| Crystal | Space group | System | Theory | Remark | Result |
|---|---|---|---|---|---|
| α-quartz silica | P3<sub>2</sub>21 | Ge at the Si position, charge -1, spin 1/2, about C1 symmetry, nucleus: O with 2 Si at 1.61 Å, 3.43 Å from the atom with the most spin | HSE06 | a lower, rearranged state exists | PAW-sphere p spin population of the atom 0.003 electrons |
| vitreous InGaZnO<sub>4</sub> | - | reaction Zn-O + HF → Zn-F + H-O of one molecule with one Zn-O bond, 3-bond average, typical sites | r²SCAN on r²SCAN+rVV10 geometries | the same calculation in r2SCAN+rVV10 missed its lab check on reaction energies; a learned potential made the glass; the search is unsure in glasses with a metal; many such bonds gave no path; at some sites the attacked bond doesn't fully break; at some sites it includes a lasting rearrangement of the glass | reaction energy relative to the gas-phase molecule and the pristine glass (negative = exothermic) -0.01 eV |